First-principles data

r²SCAN predicts that Fe2CoPt6Ni3 [#12] (remark: doubtful: the differences between the cells may be largely numerical noise or rounding) has a max. Γ phonon freq. (computed cell) of 245.1 cm⁻¹.
GGA-PBEsol predicts that NaInSnF6 [#149] (+0.5% biaxial strain in the (0001) plane) has a strain energy per atom of 0.125 meV/atom and a mean in-plane stress σ∥ (positive = tensile) of 0.221 GPa.
rMS-RPBEl predicts that TiAgAl6 [#123] has an E_f of -0.15 eV per atom.
GGA-PBEsol gives PdCu2 [#12] (+2.4% uniaxial strain along [100]) (remark: without LO-TO splitting) a highest optical phonon frequency at Γ of 245 cm⁻¹.
HSE predicts that Sn3GeSe4 [Cm] has a computed minimum direct band gap of 1.475 eV.
r²SCAN predicts that ordered Mg0.4Zn0.6Te [#139] has a D_calc of 5.930 g/cm3, an average nearest-neighbor distance of 2.875 Å, a unit-cell edge length a of 4.108 Å, a lattice constant c of 29.29 Å and an average Te-site bond length (6 nearest neighbors) of 2.913 Å.
GGA-PBEsol gives CaTeF6 [#225] an E_f of -2.79 eV per atom.
optPBE-vdW gives Nb2CuSn [#123] an atomic volume of 17.5 A^3/atom.
GGA-PBEsol predicts that CsRbMg2P2 [P4mm] has a min. optical phonon freq. at Γ (imag. as negative) of 65.45 cm⁻¹, an average high-frequency dielectric constant of 6.540, an average κL at room temperature of 2.918 W/(m·K), a κL (⊥ c, 300 K) of 3.953 W/(m·K), a c-axis component of the lattice thermal conductivity tensor at room temperature of 0.847 W/(m·K) and an average lattice thermal conductivity of the isotopically pure crystal at room temperature of 2.948 W/(m·K).
LDA predicts that Cs2Na3LiBiAs [#6] has an E_f of -0.44 eV per atom.
GGA-PBEsol predicts that In2GaTe3 [P-3m1] (-2% biaxial strain in the (0001) plane) has an ab-plane electron-phonon resistivity at room temperature of 19.78 micro-ohm cm, a ρc (phonon-limited, 300 K) of 19.32 micro-ohm cm, an electron-phonon coupling constant λ of 0.612 and a 300 K electron mean free path of 6.705 nm.
HSE12 predicts that RuRh3Pt4 [P4/mmm] has a computed band gap of 0.00 eV.
LDA gives CoCuSn2 [#164] an E_f of -0.11 eV per atom.
HSE gives FeSi-type RuSi [#198] (+1% uniaxial strain along [110]) (remark: without LO-TO splitting) a highest optical phonon frequency at Γ of 460 cm⁻¹.
LDA gives alpha-PbO2-type SnO2 [Pbcn] (+0.8% biaxial strain in the (001) plane) a strain energy per atom of 1.481 meV/atom and a mean in-plane stress σ∥ (positive = tensile) of 2.566 GPa.
r²SCAN gives Nb5V [#65] a min. optical phonon freq. at Γ (imag. as negative) of 118.4 cm⁻¹.
PET-OMat-S (machine-learned potential) predicts that Sc4Mo2AsTe [#65] (remark: doubtful: it relaxed to a cell whose proportions differ from the given one's by over 8%; without LO-TO splitting) has a highest optical phonon frequency at Γ of 276 cm⁻¹.
r²SCAN predicts that Na2CaHfTe4 [#10] has an atomic volume of 30.6 A^3/atom.
DSH gives PbBrI [#11] (+1% biaxial strain in the (100) plane) a computed minimum direct band gap of 3.860 eV.
r²SCAN+D3(BJ)-ATM+SOC gives In2Al2GaN4As [#44] a mean density of states in a window of roughly ±0.2 eV centred on EF of 0.032 states/eV per atom.
r²SCAN gives In2Al2AsP3 [#160] a D_calc of 3.966 g/cm3, an average nearest-neighbor distance of 2.444 Å, a unit-cell edge length a of 4.051 Å, a lattice constant c of 39.90 Å and an average P-site bond length (4 nearest neighbors) of 2.473 Å.
PBE0 predicts that LiAlS2 [#194] has a computed minimum direct band gap of 4.038 eV.
GGA-PBEsol gives In5GaAl2O12 [#1] (+3% biaxial strain in the (100) plane, other dimensions held) a min. optical phonon freq. at Γ (imag. as negative) of 93.03 cm⁻¹, an average high-frequency dielectric constant of 4.637 and a static refractive index n(0) averaged over directions of 2.153.
HSE predicts that Ba2CaSeO6 [Fm-3m] has an E_f of -2.20 eV per atom.
optB88-vdW predicts that Hf3Ru2Ga [#123] has a computed band gap of 0.00 eV.
DD-r²SCANH predicts that Sr2SiO4 [Fddd] has a computed band gap of 7.55 eV.
TASK predicts that SrBaAsCl [R3m] has a me* of 0.49 mₑ.
WC gives InGeAlTe3 [P3m1] a mean density of states in a window of roughly ±0.2 eV centred on EF of 0.237 states/eV per atom.
HSEsol gives ordered Mg0.5Zn1.5Cu [#65] a mean density of states in a window of roughly ±0.4 eV centred on EF of 0.238 states/eV per atom.
PET-OMAD-S (machine-learned potential) gives K2CaPbBr6 [#146] an isotropic shear modulus μ (Hill approximation) of 8.71 GPa, a polycrystalline Young's modulus (Hill) of 22.89 GPa, an elastic stiffness coefficient c11 of 33.17 GPa, an elastic stiffness coefficient c12 of 18.38 GPa, an elastic stiffness coefficient c13 of 14.14 GPa and an elastic stiffness coefficient c33 of 26.85 GPa.
HSE predicts that Nb2WB6 [#166] has an E_f of -0.56 eV per atom.
GGA-PBEsol predicts that ScPd5Al4 [P4/mmm] (remark: without LO-TO splitting) has a highest optical phonon frequency at Γ of 329 cm⁻¹.